| Compound | Symmetry | System | Theory | Remark | Result |
|---|---|---|---|---|---|
| WRuO5 | C2/c | - | LAK | - | density of states within about 0.4 eV of the Fermi level 0.511 states/eV per atom |
| Sn2AuPt9 | P4/mmm | (001) biaxial strain, ε = +2% | HSE06 | - | density of states within about 0.4 eV of the Fermi level 0.638 states/eV per atom; mean in-plane stress, positive in tension 2.429 GPa |
| Nb2MnPt9 | P4/mmm | - | OFR2 | - | density of states within about 0.4 eV of the Fermi level 0.552 states/eV per atom; spin polarisation near the Fermi level 1.17 %; largest spin moment on one atom 4.107 μB |
| HgCd5O6 | C2/m | (001) biaxial strain, ε = +1.6% | PBEsol | - | density of states within about 0.4 eV of the Fermi level 0.298 states/eV per atom; energy relative to the unstrained cell 3.590 meV/atom; mean in-plane stress, positive in tension 2.761 GPa |
| Zn3Ru3Sc6BC2 | C2/m | - | N12 | - | density of states within about 0.4 eV of the Fermi level 0.397 states/eV per atom |
| Ni4Pt7 | P-1 | (010) biaxial strain, ε = +1% | r2SCAN | - | density of states within about 0.4 eV of the Fermi level 1.032 states/eV per atom; spin polarisation near the Fermi level -48.31 %; largest spin moment on one atom 0.999 μB |
| Ni2VSi3 | I-42d | - | v2-sregTM | - | density of states within about 0.4 eV of the Fermi level 0.507 states/eV per atom; spin polarisation near the Fermi level 41.34 %; largest spin moment on one atom 0.727 μB |
| YSr2O3 | P-3m1 | ordered, space group P3m1, 33% unlike pairs | HSE06 | - | density of states within about 0.4 eV of the Fermi level 0.206 states/eV per atom |
| AlAg5Mn | P4/mmm | - | PBEsol+SOC | - | density of states within about 0.4 eV of the Fermi level 0.439 states/eV per atom; largest spin moment on one atom 4.068 μB; largest orbital moment on one atom, in size 0.004 μB |
| P8Te9 | R-3m | - | r2SCAN+D3(BJ) | - | density of states within about 0.4 eV of the Fermi level 0.225 states/eV per atom |
| NbHf7C2N2 | Pmm2 | - | PBEsol | - | density of states within about 0.4 eV of the Fermi level 0.479 states/eV per atom |
| Pd12V2TiZr | I4/mmm | - | LDA | - | density of states within about 0.4 eV of the Fermi level 0.747 states/eV per atom; largest spin moment on one atom 1.270 μB |
| MoNO5 | C2/c | under 4 GPa | r2SCAN | - | density of states within about 0.4 eV of the Fermi level 0.183 states/eV per atom; spin polarisation near the Fermi level 90.82 %; largest spin moment on one atom 0.888 μB |
| Cu2Fe | P2_1/m | [100]–[010] shear strain: +1.5% | r2SCAN | not the ground state | density of states within about 0.4 eV of the Fermi level 0.710 states/eV per atom; largest spin moment on one atom 2.899 μB |
| CoPbS2 | P4/nmm | ferromagnetic (110) planes stacked antiferromagnetically | r2SCAN | - | density of states within about 0.4 eV of the Fermi level 0.484 states/eV per atom |
| Hg4Pd4La3 | Immm | - | OFR2 | - | density of states within about 0.4 eV of the Fermi level 0.543 states/eV per atom |
| BiAg3Se4 | Pc | - | PBEsol | - | density of states within about 0.4 eV of the Fermi level 0.577 states/eV per atom; energy relative to the I-42m order 23.32 meV/atom |
| Ge6Se5 | C2/m | - | HSE06 | - | density of states within about 0.4 eV of the Fermi level 0.283 states/eV per atom |
| InAu3Sb2 | Cmcm | -1% uniaxial strain parallel to [100] | r2SCAN | - | density of states within about 0.4 eV of the Fermi level 0.357 states/eV per atom; energy relative to the unstrained cell 0.280 meV/atom; uniaxial stress, positive in tension -0.387 GPa |
| Ba5V5O14 | P-3m1 | +1% biaxial strain in the (0001) plane | r2SCAN | - | density of states within about 0.4 eV of the Fermi level 0.268 states/eV per atom; spin polarisation near the Fermi level 96.47 %; largest spin moment on one atom 2.031 μB |
| Al7Co5 | Amm2 | [100]–[010] shear strain: +3% | HISS | doubtful: the cells may be in different spin or electronic states, so their differences needn't come from the stated change | density of states within about 0.4 eV of the Fermi level 0.224 states/eV per atom; spin polarisation near the Fermi level -13.38 %; largest spin moment on one atom 1.616 μB |
| Al6Ni5 | Immm | (001) biaxial strain, ε = +1% | r2SCAN | - | density of states within about 0.4 eV of the Fermi level 0.389 states/eV per atom; energy relative to the unstrained cell 2.471 meV/atom; mean in-plane stress, positive in tension 3.156 GPa |
| In2Ag2Au7 | C2/m | - | PBEsol | - | density of states within about 0.4 eV of the Fermi level 0.286 states/eV per atom |
| Mn2Nb5Ta5 | Pmmm | - | OFR2 | - | density of states within about 0.4 eV of the Fermi level 1.040 states/eV per atom |
| AlCoRhMn | F-43m | - | PBEsol | - | density of states within about 0.4 eV of the Fermi level 0.603 states/eV per atom; spin polarisation near the Fermi level 74.16 %; largest spin moment on one atom 3.000 μB |
| Hf2Sn3Se10 | C2/m | -1.5% biaxial strain in the (001) plane | vdW-DF2 | - | density of states within about 0.4 eV of the Fermi level 0.261 states/eV per atom |
| As | C2/m | - | r2SCAN+rVV10 | - | density of states within about 0.4 eV of the Fermi level 0.117 states/eV per atom |
| CoIr5 | C2/m | 120° spiral spin structure | BLYP | - | density of states within about 0.4 eV of the Fermi level 1.365 states/eV per atom; largest spin moment on one atom 1.217 μB |
| Mo2Ta3V2C7 | R3m | - | r2SCAN | - | density of states within about 0.4 eV of the Fermi level 0.485 states/eV per atom |
| CrMo4Si3 | I4/mcm | (100) biaxial strain, ε = +1% | PBEsol | - | density of states within about 0.4 eV of the Fermi level 0.717 states/eV per atom; energy relative to the unstrained cell 3.836 meV/atom; mean in-plane stress, positive in tension 4.476 GPa |
| Al2Co6Ni3Ir | P3m1 | - | r2SCAN | - | density of states within about 0.4 eV of the Fermi level 0.865 states/eV per atom; spin polarisation near the Fermi level -58.02 %; largest spin moment on one atom 1.989 μB |
| Mn3CoFe2 | P2/m | under 12 GPa | HSE12s | - | density of states within about 0.4 eV of the Fermi level 0.333 states/eV per atom; largest spin moment on one atom 3.781 μB |